With rev-vdW-DF2, we obtain for CH₃CO adsorbed on the W(110) surface (remark: this method missed its lab check) a formation energy taking CH₄(g), H₂O(g) and H₂(g) as reference states of 0.37 eV.

With r2SCAN ΔSCF on r2SCAN+rVV10 geometries, we obtain for a C atom (in C3H8N; bonded to 2 H, N and C; one of 2 alike) of reacted Hf(NEtMe)4 (split into C6H16HfN2 (on O and Si) and 2 × C3H8N (on Si)) on amorphous SiO₂ after drying, with 1.4 free OH/nm² and exposed, strained Si centers (θ = 0.69 nm⁻²) (remark: its lab check passed, but had no case like this; one small patch, and a learned potential made the glass; the surface is metastable, as it has a lower form; other products may be lower) a C 1s core ionization energy (relative to the vacuum level of the surface with no adsorbate, calibrated using one experimental peak) of 291.11 eV.

With DFT (r2SCAN), we obtain for AlN, layered hexagonal, buckling suppressed by constraint, Cr dopant on 33.3% of cation sites (fully relaxed, single Al₃₂Cr₁₆N₄₈ SQS) (remark: not checked against measurements; a structure has almost no gap, so the k-mesh may be too coarse; an electronic state is unsure; sensitive to the k-mesh or electronic state) an energy relative to the wurtzite phase of 33.2 meV per formula unit.

Calculations on the reaction H2* → 2 H* on Ru(0001) precovered with 1.3 PhEt per nm² (1.59 nm² cell, PhEt: ethylbenzene) with harmonic transition-state theory on rev-vdW-DF2 (remark: this method missed its lab check on clean surfaces' barriers) yield a log10 of the forward rate constant in s⁻¹ at 200 °C of 13.0, a log10 of the forward rate constant in s⁻¹ at 300 °C of 13.1, a log10 of the forward rate constant in s⁻¹ at 400 °C of 13.1, a lg(k_rev/s⁻¹) at 300 °C, site-normalised, unit coverages of 7.8 and a log10 of the reactive sticking probability at 300 °C, assuming no blocking by the layer of 0.0.

Calculations on the Cᵢ defect in β-silicon nitride (P6₃/m) (μ_tot(q = -3) = 1 μB, μ_tot(q = -4) = 0 μB, q = -3 in a metastable atomic configuration) with DD-r2SCAN (remark: one charge is never the lowest (negative U); the same atoms are lower as another defect; an unsure charge correction; such values missed their lab check) yield a vertical emission energy for recombination of a conduction band electron with the defect in charge state -3 of 0.61 eV, a vertical optical transition energy for electron ionization at q = -4 of 3.66 eV, a vertical optical emission energy, defect to valence band, charge -4 before capture of 3.29 eV and an E_opt (vertical), hole photoionization to the valence band from charge -3 of 6.34 eV.

With optB88-vdW//rev-vdW-DF2, we obtain for the cobalt (0001) surface with adsorbed CH₃C (0.85 nm² surface supercell) (remark: not checked against measurements; a forced packing, past saturation) a ΔE_f per adsorbate at 11.8 nm^-2 vs. CH₄(g) and H₂(g), mean of 2.08 eV and a ΔE_f per adsorbate at 12.9 nm^-2 vs. CH₄(g) and H₂(g), mean of 2.62 eV.

With r2SCAN+rVV10, we obtain for GeH₄ adsorbed on Ir(111)-(2×2)-O with 0.25 ML O in fcc hollows (coverage 0.98 per nm², reacted: split into GeH2 (on Ir) and 2 × H (on Ir), 2 Ge-H bonds opened) (remark: not checked against measurements; other products may be lower) a reactive adsorption energy from the gas (negative if exothermic) of -2.55 eV.

Calculations on an O atom (bonded to 2 In and 2 Zn at 1.96 to 2.24 Å) in amorphous InGaZnO4 (cooled at 270 K/ps) (defect-free, quenched sample 4) with DFT (r2SCAN) (remark: such values missed their lab check; a learned potential made the glass) yield a C_Q(¹⁷O) of 2.22 MHz and a quadrupole asymmetry parameter η of 0.31.

With optB88-vdW//PBE0-D3(BJ), we obtain for the gas-phase reaction CH3OH → CH3 + OH an enthalpy change for the reaction at 298 K of 384.0 kJ/mol.

With harmonic transition-state theory on optB88-vdW//rev-vdW-DF2, we obtain for Si₂H₆* → 2 SiH₃* on Br-precovered Mo(110) (3.6 Br/nm²) (1.12 nm² surface supercell) (remark: the same calculation in rev-vdW-DF2 missed its lab check on clean surfaces' barriers; an adsorbed state may be short-lived; only an estimate, as no saddle converged; further bonds break past the saddle) a lg(k_rev/s⁻¹) at 300 °C, site-normalised, unit coverages of -4.8.

Calculations on the reaction [C6H6N]* + Ru(tmm)(CO)3 → [C6H6N]Ru(tmm)(CO)2* + CO (Ru(tmm)(CO)3 = tricarbonyl(trimethylenemethane)ruthenium) at a full inhibitor layer of aniline (bound by aniline → C6H6N* + H*; 4.5 per nm²) on bare C54-phase TiSi₂(001) (surface cell area 1.57 nm², p = 10 Pa) with transition-state theory on r2SCAN+rVV10 (remark: not checked against measurements; from a constrained structure, not a true saddle; the slab has a lower form; with estimated vibrations) yield a lg(A/s⁻¹) for the forward reaction of the adsorbed reactant, T = 250 °C of 11.4 and a log k (base 10, k in s⁻¹) for the surface reaction from the adsorbed state at 250 °C of -50.0.

Calculations on the etch step (*Ge)(*GeH)(*Si)SiH + H2O(g) → (*Ge)(*Si)SiH(OH) + *GeH2 (H2O breaking the Si-Ge dimer bond) on (100)-(2×1) Si₀.₅Ge₀.₅ with one H on each dimer atom (one Si at the site coordinated before the step to H at 1.49 Å, Si at 2.36 Å and Ge at 2.40 and 2.45 Å, 1.22 nm² simulation cell) with RPBE//r2SCAN+rVV10 (remark: r2SCAN+rVV10 missed its lab check on barriers; one random arrangement of the alloy) yield an intrinsic activation energy (relative to the adsorbed reactant) of 1.21 eV, a TS energy relative to separated reactants of 1.30 eV, a reverse activation energy of 1.50 eV and an overall energy barrier (largest energy rise from any state to any later state) of 1.30 eV.